First-principles data

crystal  system  method  WBI_min(Zr–O_carboxyl)  highest Wiberg bond index for coordination of the ligand's carboxyl oxygen to zirconium  minimum zirconium–hydroxide Wiberg bond index  highest WBI among the Zr–OH bonds  smallest Wiberg bond order among the Zr–OH2 bonds  maximum Zr–OH₂ Wiberg bond index
[Zr(C3H2O4)(OH)2(H2O)3] dissolved in water  distorted pentagonal bipyramidal, singlet, ligand bound by 2 carboxyl O; ligand, in any protonation state: malonate  ωB97M-V/SMD//B3LYP-D4 with no outer waters  0.49  0.51  0.78  0.89  0.29  0.31